Calculated properties

* CoAsO$_4$ (#74): r2SCAN+U mean Bader basin volume (Co) 7.3 Å³, mean Bader basin volume (As) 6.2 Å³, mean Bader basin volume (O) 12.2 Å³
* C$_{10}$H$_{10}$N$_2$O$_3$ (#4): r2SCAN+rVV10 formation energy -0.31 eV/atom
* ScIn (Cmcm): r²SCAN field gradient Vzz (Sc) -2.11 ×10²¹ V/m², field gradient's asymmetry (Sc) 0.16, quadrupole coupling size (Sc) 11.2 MHz, highest NQR line (Sc) 2.40 MHz
* SrIrPdGe2 (I-4m2): r²SCAN plasma frequency 4.31 eV, rms Fermi velocity 4.78 ×10⁵ m/s, resistivity times mean free path 13.9 ×10⁻¹⁶ Ω m², lowest plasma frequency 3.84 eV, highest plasma frequency 4.53 eV, resistivity times mean free path along best axis 11.9 ×10⁻¹⁶ Ω m²
* In12Bi3Sb (P4/mmm): r2SCAN+rVV10 band centre from the Fermi level (filled shells, Bi 6p) -2.82 eV, electrons per atom (filled shells, Sb 5s) 1.7, band centre from the Fermi level (filled shells, Sb 5s) -8.65 eV, electrons per atom (filled shells, Sb 5p) 3.2, band centre from the Fermi level (filled shells, Sb 5p) -2.78 eV
* Pd$_8$Au$_2$Sn (#12): r²SCAN mean interband ε2 from 800 to 2500 nm 49
* MgTi2Si4O12 (P1): r2SCAN+U electron density of states mass 12 m_e, effective density of conduction states at 300 K 1e+21 per cm³, distance to the next conduction band of its spin 0.11 eV, hole density of states mass 20 m_e, effective density of valence states at 300 K 2.2e+21 per cm³, distance to the next valence band of its spin 0.44 eV
* Mg4CuGa (C2/c): r²SCAN quadrupole coupling size (Ga) 14.6 MHz, highest NQR line (Ga) 7.34 MHz
* PrH2I (R-3m): r2SCAN+rVV10 (remark: 4f levels left out) energy above hull 0.0 meV/atom, density 5.62 g/cm³, formation energy with spin-orbit coupling -1.056 eV/atom
* Zr$_3$Ta$_3$FeGa$_2$ (#189): r²SCAN resistivity times mean free path along worst axis 38.8 ×10⁻¹⁶ Ω m²
* Sr$_2$PdPt$_3$As$_4$ (#115): r²SCAN electrons per atom (filled shells, As 4p) 3.7, band centre from the Fermi level (filled shells, As 4p) -4.02 eV
* BaRhSb (#14): r2SCAN+rVV10 mean Bader charge (Ba) 1.25 e, mean Bader charge (Rh) -0.86 e, mean Bader charge (Sb) -0.39 e